DFT results

Within HSE06 on r²SCAN+rVV10 geometries, a 6-layer stack of BN in Ab Bc Ab Ca Bc Ca stacking (sites labeled bottom to top, uppercase for anions and lowercase for cations) (remark: not checked against measurements) is found to have a share of the valence band maximum on layer 6 from the bottom of 16 %, a conduction band minimum relative to the vacuum above (at M) of -1.138 eV, a share of the conduction band minimum on layer 1 from the bottom of 6 %, a share of the conduction band minimum on layer 2 from the bottom of 41 %, a share of the conduction band minimum on layer 3 from the bottom of 31 % and a share of the conduction band minimum on layer 4 from the bottom of 16 %.
Within DD-RSH-CAM, silver at the gallium position in luzonite Ga₃AlAs₄ (ordered phase of the alloy) (remark: a charge may not be stable) is found to have a zero phonon line (electron capture at charge -1) of 1.10 eV, a relaxation energy (electron capture at charge -1) of 0.11 eV, a mean phonon energy (electron capture at charge -1) of 26 meV, a lower bound on the Huang Rhys factor (electron capture at charge -1) of 4.2, a classical barrier to nonradiative capture (electron capture at charge -1) of 2.24 eV and an emission peak if radiative (electron capture at charge -1) of 0.99 eV.
An O atom (neighbours Ga at 1.81 Å (which has 4 O), Ga at 1.86 Å (4 O), In at 2.12 Å (6 O); 2.06 Å from the defect) at an O vacancy (charge +2; the missing O was bonded to 1 In and 2 Ga; nearest metals Ga at 2.3 Å, Ga at 2.4 Å, In at 2.6 Å, Zn at 2.8 Å and Ga at 3.1 Å) in amorphous In-Ga-Zn oxide (In:Ga:Zn = 2:3:1) was studied in LAK ΔSCF on r²SCAN geometries (remark: not checked against measurements; a learned potential made the glass; includes a lasting rearrangement of the glass; without the cell's charged background, about 0.2 eV higher per unit of positive charge), where its core-level O 1s binding-energy shift (relative to its element's mean in the defect-free film) equals 0.61 eV.
Within r2SCAN, a Zn atom (neighbours O at 1.88, 1.93, 2.01 and 2.25 Å; nearest metal Ga at 2.84 Å; 2.48 Å from the defect) at interstitial H (charge +1; as a hydroxyl; nearest metals Ga at 2.3 Å, Zn at 2.4 Å, Zn at 2.5 Å, Ga at 2.7 Å and Ga at 2.8 Å) in amorphous oxide of Ga and Zn in the atomic ratio 1:1 (remark: not checked against measurements; a learned potential made the glass; without the cell's charged background, about 0.2 eV higher per unit of positive charge; with the core hole its sign may differ) is found to have an initial-state Zn 1s binding-energy shift (relative to its element's mean in the defect-free film) of 0.67 eV and an initial-state Zn 1s binding-energy shift (relative to the same atom without the defect) of 0.65 eV.
The band of the Hf-O stretch of O bonded to Hf and Si (mixed with the motion of the slab's own bonds; one mode per cell) at the reacting site after the step O-H* + HfCl4 → O-HfCl3* + HCl on Si(111) slab bearing a single chemisorbed OH on every top-layer atom (1.2 nm² surface cell) was studied in rev-vdW-DF2 (remark: not checked against measurements; an idealized termination; the product may have lower forms), where its infrared intensity (per cell, field normal to the surface) equals 2.7 km/mol.
An O atom (bonded to 2 In and 2 Ga; 2.66 Å from the defect) at interstitial H (charge -1; as a hydroxyl; nearest metals Zn at 2.4 Å, In at 2.6 Å, In at 2.7 Å, In at 3.0 Å and In at 3.3 Å) in amorphous mixed oxide of indium, gallium and zinc in the atomic proportions 4:1:1 was studied in LAK on r²SCAN geometries (remark: such values missed their lab check; a learned potential made the glass; metals trap two of the electrons, and in HSE06 such forms are almost never as stable as charge +1; includes a lasting rearrangement of the glass), where its quadrupole coupling C_Q of ¹⁷O equals 1.76 MHz.
The metal atom (of those within 4 Å) whose 1s level changes most at interstitial H (charge +1) in amorphous oxide of In and Zn in the atomic ratio 2:1 was studied in HSE06 ΔSCF on r²SCAN geometries (remark: not checked against measurements; a learned potential made the glass; without the cell's charged background, about 0.2 eV higher per unit of positive charge; some sites aren't minima in HSE06; some sites include a lasting rearrangement of the glass), where its core-level Zn 2p binding-energy shift (relative to its element's mean in the defect-free film, mean over 14 sites where that is Zn) equals 0.38 eV, its core-level Zn 2p binding-energy shift (relative to its element's mean in the defect-free film, lowest of 14 sites where that is Zn) equals -0.05 eV, its core-level Zn 2p binding-energy shift (relative to its element's mean in the defect-free film, highest of 14 sites where that is Zn) equals 0.78 eV, its core-level Zn 2p binding-energy shift (relative to its element's mean in the defect-free film, mean over the 9 sites where it's bonded to 4 O) equals 0.43 eV and its core-level Zn 2p binding-energy shift (relative to its element's mean in the defect-free film, mean over the 4 sites where it's bonded to 5 O) equals 0.17 eV.
Within r²SCAN+rVV10, cubic zinc-blende Al₀.₆₇Sc₀.₃₃N with 8.33% of the cations substituted by Zn and 8.33% by Si (zero stress, one Al₂₄Sc₁₆Si₄Zn₄N₄₈ special quasirandom structure (SQS)) (remark: not checked against measurements) is found to have an energy relative to the wurtzite phase of 73.5 meV per formula unit.
Helium at an interstitial site in sinoite (Si₂N₂O) (most stable configuration on the diffusion path) was studied in PBEsol (remark: not checked against measurements), where its relaxation volume (charge 0) equals 3.6 Å³.
Within HSE06-D3(BJ) on r²SCAN+rVV10 geometries, a bilayer of MoSSe (Se-Mo-S from the bottom) on MoSSe (S-Mo-Se from the bottom) sliding from AbA BcB to AbA CaC stacking (at +2% biaxial strain, sites lettered from the bottom, anions in capitals) (remark: not checked against measurements) is found to have a change in the electrostatic potential step (vacuum above minus below) of 82.7 mV and a switchable 2D polarization (half the magnitude of the change in the vertical dipole per area) of 0.366 pC/m.
Within harmonic transition-state theory on optB88-vdW//rev-vdW-DF2, the elementary step Ru(cyclo[CH₂CHCHCHCHCH])* → Ru* + cyclo[CH₂CHCHCHCHCH]* over RuAl(110) with mixed Al/Ru termination (remark: the same calculation in rev-vdW-DF2 missed its lab check on barriers; DFT didn't follow the whole path; further bonds break past the saddle) is found to have a log10 of the backward rate constant in s⁻¹ (300 °C, per site at unit coverages) of 6.0.
Within PBEsol, the band of the in-plane vibration of H bonded to three Co (the lower in wavenumber of 2 such; one mode per cell) at the reacting site after the step EtSH → SEt* + H* (EtSH dissociates at a bond to H) on bare cobalt (0001) substrate (0.8 nm² surface cell) (remark: not checked against measurements; the product may have lower forms) is found to have an infrared intensity (per cell, field normal to the surface) of 0.0 km/mol.